Simulation summary

When an isolated sheet of Ge2S3Te (+1.6% biaxial strain in its plane) is calculated with HSE06, the near-Fermi-level density of states (DOS, window half-width ≈ 0.2 eV) is 0.157 states/eV per atom.